Computed values

formula; symmetry; case; theory; result
La3Y2ScO9; Cm; Lu substituting for Y (site 2 of 2), 1 in 4; B3LYP; "computed largest eigenvalue gap in the neighborhood of the Fermi level 5.608 eV; computed E_LUMO − E_HOMO 5.608 eV"
Ta₃WMn₂ intermetallic; -; (101)-oriented film, approximately 12 Å thick, {310} in cubic notation, with cobalt replacing the outermost manganese; PBEsol; D(E) averaged from about 0.2 eV below to about 0.2 eV above EF 0.852 states/eV per atom
CoWP2; P63/mmc; Al substituting for Co, 1 in 8; r²SCAN; D(E) averaged from about 0.4 eV below to about 0.4 eV above EF 0.377 states/eV per atom
Ir4PtAl5; P4/mmm; (110) surface, 4.1 Å film; PET-OMAD-S (machine-learned potential); E_surf 1.9 J/m^2